{"compound": "Mg2CdZn3O6", "space_group": "#156", "system": "+1.2% isotropic strain within the (11-20) plane", "method": "r²SCAN+D4", "computed minimum direct band gap [eV]": 1.803}
{"compound": "antifluorite lithium sulfide", "method": "GW (G0W0@PBE)", "computed minimum direct band gap [eV]": 6.021}
{"compound": "Mg3P2 (magnesium phosphide)", "space_group": "#164", "expt.": "Mg3P2 (Ia-3): band gap = 1.6 eV (approximate value)", "method": "PBEsol", "computed minimum direct band gap [eV]": 1.761}
{"compound": "LiGaMo2O8", "space_group": "#2", "system": "-2.4% isotropic strain within the (010) plane", "method": "r²SCAN+SOC", "computed minimum direct band gap [eV]": 3.718}